DFT results

At the GGA-PBEsol level, a 2D form of GeBiSbTe4 (remark: doubtful) shows an E$_{vac}$ − E$_{VBM}$ of 5.13 eV.
At the PET-OMat-S (machine-learned potential) level, Ru7Ni (Im-3m) shows an elastic modulus C$_{11}$ of 58.31 GPa, an elastic modulus C$_{12}$ of 334.6 GPa and an elastic modulus C$_{44}$ of 137.2 GPa.
According to MACE-MPA-0 (machine-learned potential), cubic BaSrPb$_2$O$_6$ (#225) (in the unit cell of BaSrTi$_2$O$_6$) has a bulk elastic modulus of 308 GPa.
According to GGA-PBEsol, tetragonal Sr$_2$SnTiO$_6$ (#123) (remark: doubtful) has an effective mass of electrons of 0.64 m_e.
According to revPBE+D3, MgZn2SeTe2 (P3m1) has a computed E$_{gap}$ of 0.83 eV.
According to GW (G₀W₀@PBE), monoclinic In$_3$BN$_4$ (#6) has a computed E$_{gap}$ of 0.59 eV.
At the AM05 level, orthorhombic CdMg$_2$ZnO$_4$ (#38) (-1.2% isotropic strain within the (001) plane) shows a computed minimum vertical band gap of 1.575 eV.
At the GGA-PBEsol level, orthorhombic Cu$_3$NbS$_2$Te$_2$ (#35) shows an average volume per atom of 21.7 Å³ per atom.
According to GGA-PBE, cubic Mo$_4$Cr$_2$B (#227) has a ΔH$_f$ of 0.05 eV per atom.
According to GGA-PBE, RbKBrI (P4/mmm) has a lowest Γ-point phonon frequency excluding acoustic modes (imaginary reported as negative) of 29.26 cm^-1, a direction-averaged optical dielectric constant of 2.612, a static refractive index n(0) averaged over directions of 1.616 and a signed birefringence (n$_ε$ − n$_ω$) of -0.002.
According to DFT-LDA, monoclinic PtRu$_2$CoSi$_4$ (#6) has an average volume per atom of 13.0 Å³ per atom.
According to r²SCAN, Co3S4 (Fd-3m) has a ΔH$_f$ of -0.50 eV per atom. In the lab, it shows a formation enthalpy of -358.99 kJ/mol (298 K).